DFT results

compound & symmetry & case & method & remark & density of electronic states g(E) within roughly 0.2 eV on either side of the Fermi level [states/eV per atom] \\
\hline
tetragonal intermetallic W2Mo5 & I4/mmm & - & rVV10 & doubtful & 0.529 \\
CaScAu4 & - & (110) film, about 10 Å thick, with Ag for the outermost Au & TM & - & 0.614 \\
trigonal intermetallic Rh7Pt2 & P-31m & (0001) facet, thickness t = 13.2 Å & r2SCAN & - & 1.518 \\
rhombohedral HfZrCS & R3m & (11-20) facet, thickness t = 8.4 Å & r2SCAN & - & 0.370 \\